Ag2BaSiTeS3 (Cm, No. 8) by r²SCAN+rVV10 => hole effective mass along a direction 13° from [101] 0.38 m_e, hole effective mass along b 0.49 m_e, hole effective mass along a direction 5° from [10−1] 0.79 m_e
MoCuBa2O6 (C2/m, No. 12) by r2SCAN meta-GGA => hole effective mass along a direction 12° from [101] 1.4 m_e, hole effective mass along a direction 13° from [10−1] 6.3 m_e, hole effective mass along b 8.6 m_e
C8H16Br2S2Se (C2/c, No. 15) by r²SCAN+rVV10 => mh* (∥ c) 3.7 m_e
CeLi2Na2O4 (C2/m, No. 12) by r2SCAN meta-GGA => hole eff. mass (20° from ab-plane normal) 1.8 m_e, hole mass 20° off the a-axis 9.5 m_e, hole effective mass along b 21 m_e
ScSeS (C2/m, No. 12) by r2SCAN meta-GGA => hole effective mass along b 0.29 m_e, hole eff. mass (22° from ab-plane normal) 0.54 m_e, hole effective mass along a direction 3° from [10−1] 2.3 m_e
Nb3SCl7 (P3m1) by r²SCAN+rVV10 => hole effective mass in the ab plane 7.0 m_e, mh* (∥ c) 11 m_e
CeNaRbS3 (P2_1/m, No. 11) by r²SCAN+rVV10 => hole effective mass along b 1.9 m_e, hole effective mass along a direction 6° from [10−1] 10 m_e
FeAgF4 (Cmcm, No. 63) by r²SCAN+U => mh* (∥ c) 5.3 m_e, hole effective mass along a 6.3 m_e, hole effective mass along b 46 m_e
Pd4ZrHf2Sb4 (I-42m, No. 121) by r2SCAN meta-GGA => hole effective mass in the ab plane 0.57 m_e, mh* (∥ c) 0.68 m_e
UCu2Sr2S5 (C2/m, No. 12) by r2SCAN meta-GGA => hole effective mass along b 1.5 m_e
RbCaCO3F (P-6m2, No. 187) by r2SCAN meta-GGA => hole effective mass in the ab plane 1.1 m_e
PbNa2At4 (Cmmm, No. 65) by r²SCAN+rVV10 => hole effective mass along b 1.0 m_e, mh* (∥ c) 1.1 m_e, hole effective mass along a 1.1 m_e
RhCa3NaO6 (R-3c, No. 167) by r2SCAN meta-GGA => hole effective mass in the ab plane 2.5 m_e, mh* (∥ c) 8.9 m_e
AuSe4S2Cl2 (P-1, No. 2) by r²SCAN+rVV10 => hole eff. mass (20° from ab-plane normal) 3.2 m_e, hole effective mass along a direction 14° from [1−10] 5.7 m_e, hole effective mass along a direction 28° from [110] 15 m_e
MgSr2S3 (P-3m1, No. 164) by r2SCAN meta-GGA => hole effective mass in the ab plane 1.2 m_e, mh* (∥ c) 0.46 m_e
V2CrScO6 (P1, No. 1) by r²SCAN+U => hole effective mass along a direction 12° from [110] 20 m_e, hole eff. mass (16° from ab-plane normal) 28 m_e